r²SCAN+U predicts that Li3Ni(CO3)(PO4) in P21/m has a me* along a of 20 mₑ.